Computed values

At the HSE06 hybrid DFT level, cubic AlF3 shows a theoretical bandgap of 10.12 eV. Experimentally, AlF3 (R-3c) has a band gap of 11.0 eV (approximate value).
According to r2SCAN meta-GGA, Zr3MnCo7Ir intermetallic (R3m) has a theoretical bandgap of 0.00 eV.
According to r2SCAN meta-GGA, Sc3Mg2Pd3 intermetallic (Immm) has a theoretical bandgap of 0.00 eV.
According to r2SCAN meta-GGA, Fe4Pt5Ag intermetallic (P4/mmm) has a theoretical bandgap of 0.00 eV.
According to HSE06 hybrid DFT, sodium thallium iridium fluoride (NaTlIrF6) (P-31c) has a theoretical bandgap of 1.91 eV.
According to r²SCAN+rVV10, CoAl2Se4 (R-3m) has a theoretical bandgap of 0.60 eV.
At the HSE06 hybrid DFT level, barium zirconium arsenide (Ba4ZrAs4) (P4_2/nmc) shows a theoretical bandgap of 1.46 eV.
At the r²SCAN+rVV10 level, thallium neptunium bromide (Tl2NpBr6) (P-31m) shows a theoretical bandgap of 1.18 eV.
According to HSE06 hybrid DFT, Fr2AgGa3F12 (R-3m) has a theoretical bandgap of 4.69 eV.
At the HSE06 hybrid DFT level, C25H30Cl2FeN6O8 (P1) shows a theoretical bandgap of 3.67 eV.
According to HSE06 hybrid DFT, YScCS (P6_3mc) has a theoretical bandgap of 0.59 eV.
According to HSE06 hybrid DFT, C10H22N4S2 (P2_1/c) has a theoretical bandgap of 5.92 eV.
According to r2SCAN meta-GGA, hafnium titanium indium nitride (Hf4Ti2In3N3) (C2/c) has a theoretical bandgap of 0.00 eV.
According to GW (G0W0@r²SCAN), YSiF7 (P2_1) has a theoretical bandgap of 12.82 eV.
At the HSE06 hybrid DFT level, Si (Pbam) shows a theoretical bandgap of 1.50 eV. Measurements on Si (adamantine, Fd-3m) find a band gap of 1.12 eV (300 K).
According to HSE06 hybrid DFT, potassium gallium uranium chloride (KGa2UCl8) (P2/m) has a theoretical bandgap of 1.58 eV.